DFT results

- hcp Rh (0001) (P6$_3$/mmc, #194), thickness t = 10.8 Å: DFT-PBEsol near-Fermi-level density of states (DOS, window half-width ≈ 0.2 eV) 1.673 states/eV per atom